Simulation summary

GGA-PBEsol run on trigonal CrFeSb2(10-10) surface (P-3m1, No. 164), film thickness 10.2 Å finished: surface energy σ = 1.34 J m⁻²
r2SCAN meta-GGA run on β-antimony tetroxide(001) surface (C2/c, No. 15), film thickness 9.1 Å (remark: doubtful: it includes the strain energy of another functional's geometry) finished: surface energy σ = 1.45 J m⁻²
MACE-MPA-0 (machine-learned potential) run on β-ruthenium tetraphosphide(001) surface, film thickness 4.7 Å finished: surface energy σ = 1.29 J m⁻²
rigid-ion Morse (force field) run on tetragonal Sr2ZrSnO6(100) surface (I4/m, No. 87), film thickness 5.8 Å finished: surface energy σ = 1.61 J m⁻²
EAM (force field) run on monoclinic TiMo(001) surface (P21/m, No. 11), film thickness 10.1 Å finished: surface energy σ = 1.68 J m⁻²
GGA-PBE run on CoNiB2 (Amm2), (010) surface, 8.8 Å film finished: surface energy σ = 2.70 J m⁻²
MACE-MPA-0 (machine-learned potential) run on rutile zinc fluoride(110) surface, film thickness 6.7 Å finished: surface energy σ = 0.35 J m⁻²
GGA-PBE run on SnPbGe2 (P3m1), (11-20) surface, 8.9 Å film finished: surface energy σ = 0.48 J m⁻²
GGA-PBEsol run on orthorhombic W5Mo(010) surface (Cmmm, No. 65), film thickness 4.5 Å (remark: doubtful: it includes the strain energy of another functional's geometry) finished: surface energy σ = 3.38 J m⁻²
GGA-PBEsol run on orthorhombic AgCu2Sn(100) surface (Pmn21, No. 31), film thickness 6.7 Å finished: surface energy σ = 0.96 J m⁻²
GGA-PBEsol run on fcc titanium(111) surface, film thickness 4.7 Å (remark: doubtful: it includes the strain energy of another functional's geometry) finished: surface energy σ = 1.90 J m⁻²; vs expt.: Ti (phase not stated): mean surface energy 1.7 J/m² (high temperature, printed temperature unit doubtful)
GGA-PBE run on B1 zirconium nitride(110) surface, film thickness 9.7 Å (remark: doubtful: it includes the strain energy of another functional's geometry) finished: surface energy σ = 2.58 J m⁻²